ZrCp(NMe2)3 adsorbed on bare Pt(111), not dissociated, surface concentration 0.94E14 cm-2 by rev-vdW-DF2 → shortest N(adsorbate)-Pt(surface) bond length 2.15 angstrom